Ru(acac)2(CO)2 adsorbed on Ru(0001), acac: acetylacetonate by detailed balance with unit sticking on rev-vdW-DF2 (remark: this method missed its lab check on binding energies) -> common logarithm of the desorption rate coefficient k_des in s⁻¹ at 200 °C -10.0, common logarithm of the desorption rate coefficient k_des in s⁻¹ at 300 °C -4.5, common logarithm of the desorption rate coefficient k_des in s⁻¹ at 400 °C -0.7
diamond (carbon), substitutional Mn atom, defect density 1e20 cm-3, +1 charge state, 2 unpaired spins, 300 K, BTE-RTA, electron-phonon scattering not included by HSE06 (partly with r²SCAN force constants) + T-matrix and Boltzmann transport (remark: the same calculation in r2SCAN missed its lab check on dopants that give free carriers; leaves out scattering by the defect's spin or reorientation; from a small supercell, whose images affect the defect strongly) -> frequency below which phonons contribute 50% of κL 8.5 THz, MFP at the 50% point of the phonon thermal conductivity accumulation function 330 nm
diamond cubic Si (Fd-3m), vacancy of Si next to interstitial H, in its lowest form at each charge by r²SCAN (remark: the spin is unsure) -> defect relaxation volume in charge state -1 at EF = E_VBM -7.2 Å3, defect relaxation volume in charge state -1 at EF = E_CBM -4.4 Å3, slope of defect formation energy vs. (001) biaxial tensile strain, charge state -1, Fermi level at VBM 55 meV/%, dE_f/dε for uniaxial stress ∥ [110] (ε > 0 in tension, q = -1, EF = E_VBM, min. over orientations) -2 meV/%, upper limit over orientations of the formation energy vs. tensile strain slope, uniaxial stress along [110], charge -1, Fermi energy at the valence band edge 53 meV/%
C49 HfSi2 by RPBE//rev-vdW-DF2 -> E_f -0.53 eV atom⁻¹
bare C54-TiSi2(001), etch step Cl2(g) → 2 Cl (each on 1 Ti) (Cl2 breaking its Cl-Cl bond), 1.57 nm² surface cell by r²SCAN+rVV10 (remark: not checked against measurements; no saddle was found; the surface is metastable, as it has a lower form) -> ΔE‡ relative to the initial state 0.00 eV
dissociation of cyclic CH(SiH)CHCHCHCH* into (Cp)* + SiH* on Ni/Si-terminated NiSi(111) by harmonic transition-state theory on RPBE//rev-vdW-DF2 -> log10(k1/s⁻¹), forward step, T = 200 °C 10.7, log10(k1/s⁻¹), forward step, T = 300 °C 11.3, log10(k1/s⁻¹), forward step, T = 400 °C 11.7, log10 of the reverse rate constant in s⁻¹ at 300 °C, per site at unit coverages 1.7
Al self-interstitial diffusion along a grain boundary in CsCl-type NiAl (Σ3 symmetric tilt, plane (112), axis [1-10]) by RPBE (remark: not checked against measurements; a path might leave an antisite behind) -> [11-1] migration barrier 0.96 eV
clean Pt(111), reaction MoO2Cl2 → MoO2Cl* + Cl* at a full inhibitor layer of aniline (bound by aniline → aniline*; 1.8 per nm²), at a gas pressure of 10 Pa, in a 1.67 nm² simulation cell by transition-state theory on rev-vdW-DF2//r²SCAN+rVV10 (remark: not checked against measurements; an unconfirmed saddle; the product can fall back, so it assumes a further step that takes 1 s; with estimated vibrations) -> log10 of the net turnover frequency in s⁻¹ at 250 °C, neglecting competing reactions 0.6, log10 of the net turnover frequency in s⁻¹ at 400 °C, neglecting competing reactions -2.4, log10 of the net turnover frequency in s⁻¹ at 550 °C, neglecting competing reactions -4.3
Co (P63/mmc), (0001) cleavage through a layer of substitutional Mo on Co sites, 4.78 Mo atoms/nm² (1 per 4 primitive surface cells), charge-neutral supercell, cleaved between atomic layers 1.98 Å apart by r²SCAN on rescaled PBEsol geometries (remark: not checked against measurements) -> relaxed W_sep (total for the two surfaces) 4.42 J/m^2
gaseous Ru(O2CH)3, name: tris(formato)ruthenium by ωB97M-V//ωB97X-D3(BJ) (remark: not checked against measurements) -> adiabatic ionization potential 9.12 eV, EA_v 2.02 eV, adiabatic electron affinity Eea 2.42 eV, anion vertical detachment energy 2.70 eV
a free-standing (110) film of 16 cation layers cut from monoclinic (P21/c) HfO2, bare by r²SCAN+rVV10 (remark: not checked against measurements) -> ECoN in cation layer 1 from the surface (mean of both sides) 5.3, ECoN in cation layer 2 from the surface (mean of both sides) 6.5, ECoN in cation layer 3 from the surface (mean of both sides) 6.7, ECoN in cation layer 4 from the surface (mean of both sides) 6.7, ECoN in cation layer 5 from the surface (mean of both sides) 6.8, ECoN in cation layer 6 from the surface (mean of both sides) 6.8
an isolated pair of neutral Ti and In atoms, lowest electronic state found, spin-unrestricted by scalar-relativistic r²SCAN (remark: spin-contaminated, so the true ground state's may differ) -> 2M_S at R = 0.25 Å 1, 2M_S at R = 1.8 Å 3